Within HSE06, AlInTe3 (space group No. 155) is found to have a N(E) within ~0.2 eV of E_F of 0.073 states/eV per atom.
CaLaAgGa (space group F-43m) (on the lattice of CaLaCuGa) was studied in mBEEF, where its N(E) within ~0.2 eV of E_F equals 0.618 states/eV per atom and its mean Fermi velocity ⟨v_F⟩ equals 4.714 10⁵ m/s.
Al2Ga2N3Sb (space group No. 35) was studied in r2SCAN, where its N(E) within ~0.2 eV of E_F equals 0.288 states/eV per atom.
MoVSSe3 (space group No. 156) (constrained to the NbMoSSe3 lattice) was studied in r2SCAN+D3(BJ), where its N(E) within ~0.2 eV of E_F equals 0.110 states/eV per atom, its DOS spin polarization near E_F equals -10.50 % and its maximum site-projected spin moment equals 1.119 μB.
Within LDA, MoW4C5 (space group No. 38) is found to have a N(E) within ~0.2 eV of E_F of 0.163 states/eV per atom.
Within r2SCAN, Rh4IrAl5 (space group P4/mmm) is found to have a N(E) within ~0.2 eV of E_F of 0.222 states/eV per atom.
Within r2SCAN, V2SiMoC4 (space group No. 156) (biaxial ε_∥ = -1.5%, (0001) plane) is found to have a N(E) within ~0.2 eV of E_F of 0.461 states/eV per atom, a strain energy per atom of 5.100 meV/atom and a half-trace of the in-plane stress tensor (compression negative) of -4.879 GPa.
WV2Si2 (space group No. 127) was studied in rev-vdW-DF2 (remark: doubtful: the average over energy may be far from the value at the Fermi level itself, and can even change the other way), where its N(E) within ~0.2 eV of E_F equals 0.794 states/eV per atom.